Simulation summary

Formula & Theory & d(C_ads–Ir_surf), shortest [Å] & d(O_ads–Ir_surf), shortest [Å] & Maximum C–H bond distance in the adsorbate [Å] & r$_{max}$(C–C), adsorbate-internal bonds [Å] & Intra-adsorbate C–O bond length [Å] \\
\hline
CH3C(CH)O adsorbed on Ir(111) & rev-vdW-DF2 & 2.11 & 2.08 & 1.10 & 1.50 & 1.27 \\